Simulation summary

N2Se3O2 (space group C2/c) | DFT-PBEsol (remark: doubtful: it includes the strain energy of another functional's geometry) | E_form: 0.23 eV atom⁻¹
MgAg2SiS4 (space group I-4) | PET-MAD-S 1.6 (machine-learned potential) | Voigt–Reuss–Hill shear modulus: 15.00 GPa | Hill-averaged Young's modulus: 41.44 GPa | elastic stiffness constant C11: 72.69 GPa | elastic stiffness constant C12: 53.26 GPa | elastic stiffness constant C13: 51.42 GPa | elastic stiffness constant C33: 68.52 GPa